First-principles data

Q: What does r2SCAN+rVV10 give for the (010) face of orthorhombic Zr2TaNb (space group Immm, no. 71)?
A: The surface energy is 1.8 J/m².

Task: estimate the r²SCAN result for the (0001) surface of Hf2NS2 (space group R-3m).
Answer: surface energy 0.0 J/m²

Q: What does r²SCAN give for the (001) surface of NaAlGe (space group P4/nmm)?
A: The surface energy is 0.3 J/m².

Q: What does r²SCAN give for the (001) face of tetragonal SrTh3Au2 (space group P4/mmm, no. 123)?
A: The surface energy is 0.9 J/m².

Q: What does r²SCAN give for the (331) face of cubic La2NiCu (space group Fm-3m, no. 225) (non-spin-polarized)?
A: The surface energy is 0.9 J/m².

Q: What does r²SCAN give for the (0001) face of rhombohedral Hf5N6 (space group R-3m, no. 166)?
A: The surface energy is 0.0 J/m².

Q: What does r2SCAN+rVV10 give for the (001) surface of CsSrPd3Sb3 (space group Pmmm) (another cut) (remark: perhaps lowered by a distortion)?
A: The surface energy is 0.5 J/m².

Q: What does r²SCAN give for the (11-20) face of hexagonal Zr3Nb2Ga4 (space group P6_3/mcm, no. 193)?
A: The surface energy is 1.9 J/m².

Task: estimate the r²SCAN result for the (001) face of monoclinic hafnium zirconate (HfZrO4) (space group P2_1, no. 4).
Answer: surface energy 1.6 J/m²

Task: estimate the r²SCAN result for the (111) face of antifluorite dimagnesium stannide.
Answer: surface energy 0.5 J/m²

Q: What does r2SCAN+rVV10 give for the (0001) face of hexagonal CsCu4As2 (space group P6_3/mmc, no. 194) (same orientation, cut at a different position)?
A: The surface energy is 0.8 J/m².

Q: What does r²SCAN give for the (112) face of tetragonal lutetium nickel borocarbide (LuNi2B2C) (space group I4/mmm, no. 139) (non-spin-polarized)?
A: The surface energy is 1.8 J/m².